| Crystal | Case | Method | Remark | Result |
|---|---|---|---|---|
| bare molybdenum(110) | MoCl5 adsorbed, 1.12 nm² supercell | transition-state theory on rev-vdW-DF2//r2SCAN+rVV10 | this method missed its lab check on desorption; a lower, reacted state exists; its electronic state is in doubt | Arrhenius activation energy of molecular desorption (250 °C) 6.20 eV; log10 of the rate constant of molecular desorption in s⁻¹ (150 °C) -56.2; log10 of the rate constant of molecular desorption in s⁻¹ (250 °C) -42.0; log10 of the rate constant of molecular desorption in s⁻¹ (350 °C) -32.5; log10 of the rate constant of molecular desorption in s⁻¹ (450 °C) -25.6 |
| bare W(110) | isopropoxodimethylaluminium adsorbed on a full inhibitor layer of bis(dimethylamino)dimethylsilane (bound by SiMe2(NMe2)2 → SiC4H12N* + C2H6N*; 1.3 per nm²), less one molecule per cell,, 1.48 nm² cell | transition-state theory on optB88-vdW//r2SCAN+rVV10 | not checked against measurements; with estimated vibrations | Arrhenius activation energy of molecular desorption (250 °C) 2.40 eV; log10 of the rate constant of molecular desorption in s⁻¹ (150 °C) -8.7; log10 of the rate constant of molecular desorption in s⁻¹ (250 °C) -3.2; log10 of the rate constant of molecular desorption in s⁻¹ (350 °C) 0.5 |
| bare TiN(100) | MoOF4 adsorbed on a full inhibitor layer of butanethiol (bound by BuSH → C4H9S* + ½ H2; 5.6 per nm²), 1.78 nm² cell | transition-state theory on r2SCAN+rVV10 | not checked against measurements; its electronic state is in doubt; the adsorbed precursor is ionized, so this holds only at about one per cell; the reference layer relaxed to a lower form; with estimated vibrations | Arrhenius activation energy of molecular desorption (400 °C) 0.57 eV; log10 of the prefactor of molecular desorption in s⁻¹ (400 °C) 15.9; log10 of the rate constant of molecular desorption in s⁻¹ (250 °C) 10.4; log10 of the rate constant of molecular desorption in s⁻¹ (400 °C) 11.6; log10 of the rate constant of molecular desorption in s⁻¹ (550 °C) 12.4 |
| amorphous SiO2 film surface with an areal OH density of 4.1/nm² | H2 adsorbed on a full inhibitor layer of acetic acid (bound by AcOH + OH* → C2H3O2* + H2O; 3.4 per nm²), 1.45 nm² supercell | transition-state theory on ωB97M-V//r2SCAN+rVV10 | r2SCAN+rVV10 missed its lab check on layers' densities and losses; one patch of a glass that a learned potential made; the slab has a lower form | Arrhenius activation energy of molecular desorption (250 °C) 0.02 eV; log10 of the rate constant of molecular desorption in s⁻¹ (150 °C) 12.6; log10 of the rate constant of molecular desorption in s⁻¹ (250 °C) 12.6; log10 of the rate constant of molecular desorption in s⁻¹ (350 °C) 12.7; log10 of the rate constant of molecular desorption in s⁻¹ (450 °C) 12.7 |
| bare ruthenium(0001) | bis(cyclopentadienyl)ruthenium adsorbed on a full inhibitor layer of butanethiol (bound by BuSH → C4H9S* + ½ H2; 5.7 per nm²), less one molecule per cell,, 1.57 nm² supercell | transition-state theory on optB88-vdW//r2SCAN+rVV10 | not checked against measurements; with estimated vibrations | Arrhenius activation energy of molecular desorption (250 °C) 0.56 eV; log10 of the rate constant of molecular desorption in s⁻¹ (150 °C) 9.6; log10 of the rate constant of molecular desorption in s⁻¹ (250 °C) 10.9; log10 of the rate constant of molecular desorption in s⁻¹ (350 °C) 11.8 |
| a-Si3N4 with 4.3 NH2/nm² and 4.3 NH/nm² | benzenethiol adsorbed, 1.16 nm² supercell | transition-state theory on ωB97M-V//r2SCAN+rVV10 | not checked against measurements; one patch of a glass that a learned potential made; the slab has a lower form | Arrhenius activation energy of molecular desorption (250 °C) 0.74 eV; log10 of the rate constant of molecular desorption in s⁻¹ (150 °C) 8.3; log10 of the rate constant of molecular desorption in s⁻¹ (250 °C) 10.0; log10 of the rate constant of molecular desorption in s⁻¹ (350 °C) 11.2; log10 of the rate constant of molecular desorption in s⁻¹ (450 °C) 12.0 |
| amorphous Al2O3 film surface with an areal OH density of 7.2/nm² | benzoic acid adsorbed, 1.11 nm² supercell | transition-state theory on optB88-vdW//r2SCAN+rVV10 | not checked against measurements; includes a surface proton's move; one patch of a glass that a learned potential made; the slab has a lower form | Arrhenius activation energy of molecular desorption (250 °C) 1.58 eV; log10 of the rate constant of molecular desorption in s⁻¹ (150 °C) 0.2; log10 of the rate constant of molecular desorption in s⁻¹ (250 °C) 3.8; log10 of the rate constant of molecular desorption in s⁻¹ (350 °C) 6.2; log10 of the rate constant of molecular desorption in s⁻¹ (450 °C) 7.9 |
| bare copper(111) | trimethoxy(propyl)silane adsorbed, 1.48 nm² supercell | transition-state theory on rev-vdW-DF2//r2SCAN+rVV10 | this method missed its lab check on desorption | Arrhenius activation energy of molecular desorption (250 °C) 0.81 eV; log10 of the rate constant of molecular desorption in s⁻¹ (150 °C) 9.0; log10 of the rate constant of molecular desorption in s⁻¹ (250 °C) 10.9; log10 of the rate constant of molecular desorption in s⁻¹ (350 °C) 12.1; log10 of the rate constant of molecular desorption in s⁻¹ (450 °C) 13.0 |